According to DFT (PBEsol), cubic MgTaCo2 (No. 225) (in the MgZrCo2 lattice) has an elastic Debye temperature of 383.1 K.